First-principles data

Within transition-state theory on optB88-vdW//r²SCAN+rVV10, the reaction O-H* + Hf(NMe2)4 → O-Hf(NMe2)3* + HNMe2 (Hf(NMe2)4 = tetrakis(dimethylamido)hafnium) at a full inhibitor layer of trichloro(propyl)silane (bound by Si(nPr)Cl3 + H* → SiC3H7Cl2* + HCl; 2.5 per nm²) on non-crystalline HfO2 with 6.7 surface OH groups per square nanometer (lateral cell area 1.19 nm², under 10 Pa of gas) (remark: not checked against measurements; a higher saddle may lie on the way; a surface atom is drawn up, over an unknown barrier; an unconfirmed saddle; one patch of a glass that a learned potential made; other bonds change too; the separated products may be too high; with estimated vibrations) is found to have a log10 of net reaction events per site per second at 150 °C, disregarding competing reactions of -16.2, a log10 of net reaction events per site per second at 250 °C, disregarding competing reactions of -14.4 and a log10 of net reaction events per site per second at 350 °C, disregarding competing reactions of -13.1.
the gas-phase dissociative electron attachment e⁻ + (CF3)2CO → CF3C(O)CF2⁻ + F (parent molecule: hexafluoroacetone) was studied in B2GP-PLYP-D3(BJ)//ωB97X-D3(BJ) (remark: not checked against measurements), where its thermodynamic threshold energy at 0 K equals 2.27 eV.
the reaction cyclo[CCCHCHCHCH]* → cyclo[CCCCHCHCH]* + H* on Rh(211) was studied in harmonic transition-state theory on rev-vdW-DF2 (remark: this method missed its lab check on barriers), where its log10(k_f/s⁻¹) at 200 °C equals 4.9, its log10(k_f/s⁻¹) at 300 °C equals 6.3, its log10(k_f/s⁻¹) at 400 °C equals 7.4 and its log₁₀(k_−1/s⁻¹), reverse step, per site with θ = 1 for each reacting adsorbate, T = 300 °C equals 7.1.
N on O's site in amorphous In-Ga-Zn oxide (In:Ga:Zn = 5:1:6) (mean over sites, Fermi level at the conduction band minimum, against ½N2 and ½O2) was studied in HISS (remark: a learned potential made the glass; not checked against measurements, and a related check on crystals missed), where its formation energy at charge +1 equals 5.80 eV and its formation energy at charge -1 equals 3.98 eV.
an isolated Mg⁰–Ca⁰ atom pair (lowest state found, referenced to the free atoms) was studied in scalar-relativistic r²SCAN (remark: not checked against measurements), where its pair potential V(r) at r = 0.9 Å equals 103.4 eV, its pair potential V(r) at r = 1 Å equals 73.61 eV, its pair potential V(r) at r = 1.1 Å equals 51.54 eV, its pair potential V(r) at r = 1.2 Å equals 35.62 eV, its pair potential V(r) at r = 1.3 Å equals 24.68 eV and its pair potential V(r) at r = 1.4 Å equals 17.44 eV.
Within HISS, regular O site near the interface between amorphous InGaZnO4 and amorphous SiO2 on top of it (6.3 Å into the amorphous InGaZnO4 from interface 2, total charge +1, reaction: O-H → H on another O, sought towards the channel's middle) (remark: one path at one site in one model; not checked against measurements) is found to have a forward activation energy of 0.10 eV, a reverse barrier of 0.08 eV and a reaction energy ΔE_r (E_FS − E_IS) of 0.02 eV.
gaseous AlH(NEtMe2) (name: (ethyldimethylamine)hydridoaluminium) was studied in CCSD(T)//ωB97X-D3(BJ) (remark: not checked against measurements; more diffuse functions might bind the anion more; the ion is at best metastable), where its anion vertical detachment energy (anion consists of loosely bound fragments) equals 0.31 eV.
Within optB88-vdW//PBE0-D3(BJ), the gas-phase reaction RuO2 → RuO + O (remark: not checked against measurements; spin-orbit coupling is treated only roughly) is found to have a ΔH_r(T = 298 K) of 590.6 kJ mol⁻¹.